Computed values

HSE06+D3(BJ) gives ZrS₂ (zirconium disulfide) in P6₃mc, no. 186 a calculated lowest direct band-gap energy E_dir of 2.227 eV, a G_VRH of 27.85 GPa, a Young's modulus E in the Hill approximation of 69.51 GPa, an elastic stiffness coefficient c11 of 150.4 GPa, an elastic stiffness coefficient c12 of 30.88 GPa and an elastic stiffness coefficient c13 of 13.80 GPa. r2SCAN gives Cu₅Zn₂Ga intermetallic in I4/mmm, no. 139 (uniaxial [110] strain of +3.6%) a density of states within about 0.2 eV of the Fermi energy of 0.259 states/eV per atom, a total energy per atom referenced to zero strain of 1.138 meV atom⁻¹ and a uniaxial stress (tension positive) of 1.521 GPa.